crystal, symmetry, case, functional, E_vac − E_CBM [eV]
Al3BP3As, Pmm2, "(010)-oriented surface, slab thickness = 9.3 Å", r²SCAN, 4.91
SrTlO2Br, P21/m, "(010)-oriented surface, slab thickness = 4.4 Å", HSE, 2.75
KIO2F2 (potassium difluorodioxoiodate), Pca21, "(100)-oriented surface, slab thickness = 8.3 Å", mBEEF, 2.24
CsAgBr2, P4/nmm, "(100) surface, 10.4 Å film", r²SCAN+rVV10, 2.91